DFT results

CoCu (Cmmm), at 10 GPa; DFT (LDA); magnetic moment per atom 0.8 μ_B/atom
Li2TaNbS6 (R3, no. 146); SevenNet-0 (machine-learned potential); modulus of rigidity (Hill average) 8.06 GPa; Hill-averaged Young's modulus 20.25 GPa; elastic stiffness coefficient c11 41.36 GPa; elastic stiffness coefficient c12 11.22 GPa; elastic stiffness coefficient c13 -0.06 GPa; elastic stiffness coefficient c33 26.05 GPa